Calculated properties

At the DFT (r2SCAN) level, Mn4 Ti5 in P3̄m1 shows an interband ε2 at 3 eV of 18 and an interband ε2 at 5 eV of 8.6.

At the DFT (r2SCAN) level, Al4 Y1 Zr1 in F4̄3m shows an interband ε2 at 0.5 eV of 41, an interband ε2 at 0.75 eV of 32, an interband ε2 at 1 eV of 28, an interband ε2 at 1.25 eV of 31, an interband ε2 at 1.5 eV of 34 and an interband ε2 at 2 eV of 36.

According to DFT (r2SCAN), In5 La1 in Immm has an interband ε2 at 3 eV of 10 and an interband ε2 at 5 eV of 4.2.

At the DFT (r2SCAN) level, Al1 Co2 Ga1 in Fm3̄m shows an interband ε2 at 3 eV of 9.4 and an interband ε2 at 5 eV of 10.

According to DFT (r2SCAN), In3 La2 Sn3 in Pmmm has an interband ε2 at 0.5 eV of 106, an interband ε2 at 0.75 eV of 67, an interband ε2 at 1 eV of 43, an interband ε2 at 1.25 eV of 34, an interband ε2 at 1.5 eV of 30 and an interband ε2 at 2 eV of 19.

At the DFT (r2SCAN) level, Ga1 Ge2 Nb5 in I4/mcm shows an interband ε2 at 0.5 eV of 77, an interband ε2 at 0.75 eV of 53, an interband ε2 at 1 eV of 38, an interband ε2 at 1.25 eV of 32, an interband ε2 at 1.5 eV of 25 and an interband ε2 at 2 eV of 21.

At the DFT (r2SCAN) level, Ca1 Rh2 Zn9 in I4₁/amd shows an interband ε2 at 0.5 eV of 137, an interband ε2 at 0.75 eV of 81, an interband ε2 at 1 eV of 47, an interband ε2 at 1.25 eV of 28, an interband ε2 at 1.5 eV of 23 and an interband ε2 at 2 eV of 16.

According to r2SCAN+rVV10, La3YSc3Se8 in R-3m has an interband ε2 at 3 eV of 2.9 and an interband ε2 at 5 eV of 8.8.

At the DFT (r2SCAN) level, V4W4Mo in I4/mmm shows an interband ε2 at 0.5 eV of 73, an interband ε2 at 0.75 eV of 45, an interband ε2 at 1 eV of 34, an interband ε2 at 1.25 eV of 32, an interband ε2 at 1.5 eV of 31 and an interband ε2 at 2 eV of 24.

At the DFT (r2SCAN) level, MnNi5As in P4/mmm shows an interband ε2 at 3 eV of 12 and an interband ε2 at 5 eV of 6.9.

According to DFT (r2SCAN), La3IrIn3Ge2 in P-62m has an interband ε2 at 0.5 eV of 11, an interband ε2 at 0.75 eV of 7.5, an interband ε2 at 1 eV of 16, an interband ε2 at 1.25 eV of 22, an interband ε2 at 1.5 eV of 32 and an interband ε2 at 2 eV of 22.

At the DFT (r2SCAN) level, La3 Pd2 Zn4 in C2/m shows an interband ε2 at 3 eV of 7.9 and an interband ε2 at 5 eV of 5.4.

According to DFT (r2SCAN), Ba1 Ge1 Ir1 Zn2 in P4/mmm has an interband ε2 at 0.5 eV of 1.4, an interband ε2 at 0.75 eV of 3.8, an interband ε2 at 1 eV of 9.4, an interband ε2 at 1.25 eV of 10, an interband ε2 at 1.5 eV of 10 and an interband ε2 at 2 eV of 9.9.

At the DFT (r2SCAN) level, Mn1 V2 in I4/mmm shows an interband ε2 at 0.5 eV of 44, an interband ε2 at 0.75 eV of 32, an interband ε2 at 1 eV of 51, an interband ε2 at 1.25 eV of 34, an interband ε2 at 1.5 eV of 29 and an interband ε2 at 2 eV of 34.

According to DFT (r2SCAN), Heusler Ru₂TiAl has an interband ε2 at 0.5 eV of 38, an interband ε2 at 0.75 eV of 6.4, an interband ε2 at 1 eV of 20, an interband ε2 at 1.25 eV of 11, an interband ε2 at 1.5 eV of 5.2 and an interband ε2 at 2 eV of 18.

According to r2SCAN+rVV10, La1 Sb2 Zr1 in R3̄m has an interband ε2 at 3 eV of 13 and an interband ε2 at 5 eV of 9.3.